FrPtCl5F (Cm); optB88-vdW; mean density of states in a window of roughly ±0.4 eV centred on EF: 1.143 states/eV per atom
TiRuIrPt (Pmmm); MACE-MPA-0 (machine-learned potential); heat of formation: -0.64 eV atom⁻¹
Sn2O3 (R-3), biaxially strained by +1.2% in the (0001) plane; ωB97X; computed minimum direct energy gap: 7.777 eV
Nb4B2SnSe (P-6m2); DFT-HSE06 (remark: without LO-TO splitting); highest-frequency Γ mode without LO–TO splitting: 661 cm-1
β-Ge3N4 (P63/m), biaxially strained by -1% in the (10-10) plane; DFT-r2SCAN; unit cell dimension c: 3.049 Å; mass density: 5.334 g cm⁻³; mean nearest-neighbour distance: 1.826 Å; d_min(N–first shell): 1.825 Å; distance from nitrogen to the furthest atom in its first coordination sphere: 1.844 Å; relative change in the (10-10) interplanar spacing: 0.819 %; vs experiment: unstrained Ge3N4 (phase not stated): density 5.25 g/cm³ (300 K); unstrained Ge3N4 (β, P63/m): a = 8.028, c = 3.077 Å
In3GaNAs3 (P3m1); MS-B86bl; V/N: 24.1 Å³/atom
ordered Al0.75Ga0.25 (Pm-3m); WC; mean density of states in a window of roughly ±0.2 eV centred on EF: 0.387 states/eV per atom; mean Fermi velocity ⟨vF⟩: 12.41 10⁵ m/s
TiHfCAs (P63mc); DFT-PBEsol; mean density of states in a window of roughly ±0.2 eV centred on EF: 0.625 states/eV per atom; polycrystalline shear modulus in the Voigt-Reuss-Hill approximation: 80.95 GPa; E_VRH: 211.0 GPa; C11: 233.2 GPa; C12: 146.6 GPa; C13: 138.8 GPa